Computed values

Q: What does PBE give for S4Ta3 in C2/m, No. 12 (+2% axial strain along [100] at fixed cross-section)?
A: The mean nearest-neighbor separation is 2.492 Å, the shortest center-to-vertex distance in the Ta coordination polyhedron is 2.464 Å and the longest Ta bond length in the first coordination shell is 2.844 Å.

Task: estimate the PBEsol result for a two-dimensional (2D) nanosheet of NbS4W.
Answer: mean nearest-neighbor separation 2.410 Å, thickness d from the bottommost to the topmost atom 3.125 Å, a-axis length 3.235 Å, unit-cell edge length b 5.618 Å and S-site bond length averaged over the 3 nearest neighbours 2.427 Å

Q: What does PBEsol give for LiO6RbTa2 in R32, No. 155 (at the lattice parameters of KLiTa2O6)?
A: The mean nearest-neighbor separation is 2.078 Å and the Rb-site bond length averaged over the 12 nearest neighbours is 2.785 Å.

Task: estimate the r²SCAN result for delta-NbNi3 ((010) biaxial strain, ε_∥ = +2.4%, ε_⊥ = 0).
Answer: mean nearest-neighbor separation 2.532 Å, shortest center-to-vertex distance in the Ni coordination polyhedron 2.527 Å and longest Ni bond length in the first coordination shell 2.734 Å

Task: estimate the PBE result for YNiBi in F-43m (on the lattice of YPdBi).
Answer: mean nearest-neighbor separation 2.912 Å and Ni-site bond length averaged over the 8 nearest neighbours 2.912 Å

Task: estimate the PBE+D3(BJ) result for Ga2STe in P-6m2, No. 187 ((0001) biaxial strain, ε_∥ = +1.5%, ε_⊥ = 0).
Answer: mean nearest-neighbor separation 2.488 Å, shortest center-to-vertex distance in the S coordination polyhedron 2.442 Å and longest S bond length in the first coordination shell 2.442 Å

Q: What does PBE give for β-N4Si3 (-3% axial strain along [1-100] at fixed cross-section)?
A: The mean nearest-neighbor separation is 1.725 Å, the shortest center-to-vertex distance in the N coordination polyhedron is 1.718 Å and the longest N bond length in the first coordination shell is 1.739 Å.

Task: estimate the PBE result for NiO6SiY2 in P4/mmm, No. 123 (at the lattice parameters of La2NiSiO6).
Answer: mean nearest-neighbor separation 1.989 Å and Y-site bond length averaged over the 12 nearest neighbours 2.715 Å

Task: estimate the PBEsol result for Mn2NdSi2 in I4/mmm, No. 139 (+2% axial strain along [001] at fixed cross-section).
Answer: mean nearest-neighbor separation 2.493 Å, shortest center-to-vertex distance in the Mn coordination polyhedron 2.356 Å and longest Mn bond length in the first coordination shell 2.356 Å

Task: estimate the PBE result for CdLa2S4 in Fd-3m, No. 227 (at the lattice parameters of Lu2CdS4).
Answer: mean nearest-neighbor separation 2.531 Å and La-site bond length averaged over the 6 nearest neighbours 2.758 Å

Q: What does PBEsol give for Ge4Si3Sn in P-43m, No. 215 ((001) biaxial strain, ε_∥ = +2%, ε_⊥ = 0)?
A: The mean nearest-neighbor separation is 2.473 Å, the shortest center-to-vertex distance in the Ge coordination polyhedron is 2.454 Å and the longest Ge bond length in the first coordination shell is 2.602 Å.

Task: estimate the PBEsol result for CrCuS2 in R3m, No. 160 ((0001) biaxial strain, ε_∥ = +2%, ε_⊥ = 0).
Answer: mean nearest-neighbor separation 2.285 Å, shortest center-to-vertex distance in the S coordination polyhedron 2.201 Å and longest S bond length in the first coordination shell 2.490 Å

Task: estimate the PBEsol result for B7N4P3 in R3m (+1.5% biaxial strain in the (0001) plane, other dimensions held).
Answer: mean nearest-neighbor separation 1.664 Å, shortest center-to-vertex distance in the P coordination polyhedron 1.831 Å and longest P bond length in the first coordination shell 1.972 Å

Q: What does PBE give for NbC in P63/mmc (on the lattice of NbN)?
A: The mean nearest-neighbor separation is 2.214 Å and the C-site bond length averaged over the 6 nearest neighbours is 2.214 Å.

Q: What does PBEsol give for O4SiSn in Cmmm, No. 65 ((010) biaxial strain, ε_∥ = +1%, ε_⊥ = 0)?
A: The mean nearest-neighbor separation is 1.856 Å, the shortest center-to-vertex distance in the O coordination polyhedron is 1.780 Å and the longest O bond length in the first coordination shell is 2.275 Å.

Q: What does r²SCAN give for wurtzite SiGe in P63mc (+4.5% biaxial strain in the (0001) plane, other dimensions held)?
A: The mean nearest-neighbor separation is 2.449 Å, the shortest center-to-vertex distance in the Ge coordination polyhedron is 2.449 Å and the longest Ge bond length in the first coordination shell is 2.488 Å.

Task: estimate the PBEsol result for BiIO2Sr in Cmcm, No. 63 ((010) biaxial strain, ε_∥ = +1%, ε_⊥ = 0).
Answer: mean nearest-neighbor separation 2.543 Å, shortest center-to-vertex distance in the I coordination polyhedron 3.538 Å and longest I bond length in the first coordination shell 4.514 Å

Task: estimate the PBEsol result for RuCoNi2 in R3m (on the lattice of FeCoNi2).
Answer: mean nearest-neighbor separation 2.345 Å and average distance from the Ru site to its first coordination shell 2.534 Å

Task: estimate the PBE result for Ca3O9SnTi2 in Pm, No. 6 (at the lattice parameters of Pb3Ti2SnO9).
Answer: mean nearest-neighbor separation 2.004 Å and average distance from the Ca site to its first coordination shell 2.611 Å

Q: What does PBEsol give for CN2Ti3 in C2/m, No. 12 ((001) biaxial strain, ε_∥ = -3%, ε_⊥ = 0)?
A: The mean nearest-neighbor separation is 2.068 Å, the shortest center-to-vertex distance in the C coordination polyhedron is 2.063 Å and the longest C bond length in the first coordination shell is 2.085 Å.

Q: What does PBE give for AlO6ScY2 in P4/mmm, No. 123 (at the lattice parameters of Bi2ScAlO6)?
A: The mean nearest-neighbor separation is 2.078 Å and the Y-site bond length averaged over the 12 nearest neighbours is 2.784 Å.

Q: What does PBE give for SbP4TaO10 in Pc (-1.5% biaxial strain in the (010) plane, other dimensions held)?
A: The mean nearest-neighbor separation is 1.676 Å, the shortest center-to-vertex distance in the O coordination polyhedron is 1.589 Å and the longest O bond length in the first coordination shell is 2.044 Å.

Q: What does LDA give for cubic BaZrO3 in Pm-3m (+1.5% biaxial strain in the (001) plane, other dimensions held)?
A: The mean nearest-neighbor separation is 2.270 Å, the shortest center-to-vertex distance in the Zr coordination polyhedron is 2.080 Å and the longest Zr bond length in the first coordination shell is 2.112 Å.

Task: estimate the PBE+D3(BJ) result for SSe3W2 in P3m1, No. 156 ((0001) biaxial strain, ε_∥ = +1.5%, ε_⊥ = 0).
Answer: mean nearest-neighbor separation 2.505 Å, shortest center-to-vertex distance in the S coordination polyhedron 2.431 Å and longest S bond length in the first coordination shell 2.431 Å

Task: estimate the PBEsol result for AgAu2In3 in P3m1, No. 156 (at the lattice parameters of CuAu2In3).
Answer: mean nearest-neighbor separation 2.762 Å and Ag-site bond length averaged over the 6 nearest neighbours 2.763 Å

Q: What does PBEsol give for a sheet of HfVS4 (+4% biaxial strain in its plane)?
A: The mean nearest-neighbor separation is 2.433 Å, the thickness d from the bottommost to the topmost atom is 2.841 Å, the shortest center-to-vertex distance in the S coordination polyhedron is 2.412 Å and the longest S bond length in the first coordination shell is 2.543 Å.

Q: What does PBEsol give for TaV2NbSi4 in Pmmm (on the lattice of TaZr2NbSi4)?
A: The mean nearest-neighbor separation is 2.653 Å and the V-site bond length averaged over the 12 nearest neighbours is 2.882 Å.

Task: estimate the PBEsol result for Co4Ni2Ru in Cm, No. 8 ((010) biaxial strain, ε_∥ = +1.6%, ε_⊥ = 0).
Answer: mean nearest-neighbor separation 2.458 Å, shortest center-to-vertex distance in the Ru coordination polyhedron 2.483 Å and longest Ru bond length in the first coordination shell 2.588 Å

Task: estimate the PBEsol result for CsCl-type AgLi (+2% axial strain along [110] at fixed cross-section).
Answer: mean nearest-neighbor separation 2.693 Å, shortest center-to-vertex distance in the Ag coordination polyhedron 2.693 Å and longest Ag bond length in the first coordination shell 2.729 Å

Q: What does PBE give for In2PSb in Pmn21, No. 31 (at the lattice parameters of In2AsSb)?
A: The mean nearest-neighbor separation is 2.693 Å and the P-site bond length averaged over the 4 nearest neighbours is 2.670 Å.

Q: What does PBEsol give for Mg3Cd3S4Se2 in Cm (+2.25% shear strain between [010] and [001])?
A: The mean nearest-neighbor separation is 2.642 Å, the shortest center-to-vertex distance in the Se coordination polyhedron is 2.700 Å and the longest Se bond length in the first coordination shell is 2.784 Å.

Task: estimate the PBEsol result for AlAsGaIn2Sb3 in Amm2, No. 38 ([001], [010] shear strain component = +1.8%).
Answer: mean nearest-neighbor separation 2.631 Å, shortest center-to-vertex distance in the In coordination polyhedron 2.651 Å and longest In bond length in the first coordination shell 2.797 Å